## MgO3Sn2 [Pmn2_1, #31], +1% biaxial strain in the (001) plane
r2SCAN results
mean electron effective mass: 0.47 electron masses

## AgCu7O4 [C2/m, #12]
PBEsol results
mean electron effective mass: 0.86 electron masses